compound; system; theory; remark; result
free-standing α-PbO₂-type (Pbcn) GeO₂(100) slab with 12 cation layers; indexed on a 4.3 × 5.3 × 4.8 Å cell, bare; r²SCAN+rVV10; "not checked against measurements; the k-mesh can miss a band edge"; electron affinity (EA) based on the bulk conduction band edge, averaged over the top and bottom surfaces 6.46 eV
c-CeO₂(111) (fluorite, Fm-3m, free-standing slab, 6 cation layers); 1×2 cell, bare, doped with 1 Hf for Ce per 102 Å² cell, dopants in the middle layers; one-shot HSE06 on r²SCAN+rVV10 orbitals and geometries; "not checked against measurements; one-shot gaps come out too wide in this compound; the k-mesh can miss a band edge"; "Eea averaged over the two sides 2.75 eV; calculated band gap (counting any surface states) 4.4 eV"
a free-standing (110) film of 6 cation layers cut from tetragonal (P42/nmc) Hf0.5Zr0.5O2; indexed on a 3.6 × 3.6 × 5.2 Å cell, Hf and Zr in alternate planes, with 2 × (O added as a peroxide) on each face per 26 Å² cell; r²SCAN+rVV10; "not checked against measurements; it may have no barrier to the lower form; only metastable; the k-mesh can miss a band edge"; electron affinity (EA) based on the bulk conduction band edge, averaged over the top and bottom surfaces 3.67 eV